Simulation summary

Formula; Space group; System; Functional; Remark; Result
AsBaF5; P-1; -; r2SCAN; -; "electron Frohlich coupling 11.4; hole Frohlich coupling 19.7; mean longitudinal polar phonon 38 meV"
chalcopyrite MgP2Si; -; -; r²SCAN+SOC; -; undoped Seebeck coefficient with scattering by density of states (900 K) -868 μV/K
B6CdO18SnSr6; R-3; -; r2SCAN; -; "vibrational free energy (50 K) 87 meV/atom; vibrational free energy (100 K) 85 meV/atom; vibrational free energy (200 K) 75 meV/atom; vibrational free energy (298 K) 59 meV/atom; vibrational free energy (600 K) -25 meV/atom; vibrational free energy (1000 K) -187 meV/atom"
Sr2Ag(BO3)2; C2/m; -; r2SCAN; -; "energy above hull 13 meV/atom; cohesive energy 5.76 eV/atom; density 4.80 g/cm³"
As2CaSr2; Ibam; 600 K; r²SCAN+rVV10; -; "lattice thermal conductivity 0.85 W/(m K); isotopically pure lattice thermal conductivity 0.85 W/(m K); lattice thermal conductivity in 100 nm grains 0.76 W/(m K); lattice thermal diffusivity 0.66 mm²/s; isochoric heat capacity 1.29 MJ/(m³ K); heat capacity weighted anharmonic linewidth percent of frequency 6.9"
Se4Tl3V; I-43m; -; r2SCAN; signs depend on the cell's orientation; second-harmonic coefficient (d14) 24.6 pm/V
B2Mn4O25S6; P-3; -; HSE06; -; "electronic permittivity 2.59; refractive index 1.61; birefringence 0.002; reflectance below the gap 0.055; electronic polarisability 36.9 Å³ per formula unit"
Pb2Se5; P1; -; r²SCAN+rVV10 and r²SCAN; signs depend on the cell's orientation; "piezoelectric stress coefficient (e11) 1.90 C/m²; piezoelectric stress coefficient (e12) 0.74 C/m²; piezoelectric stress coefficient (e13) 0.83 C/m²; piezoelectric stress coefficient (e14) -0.03 C/m²; piezoelectric stress coefficient (e15) 0.02 C/m²; piezoelectric stress coefficient (e16) -0.54 C/m²"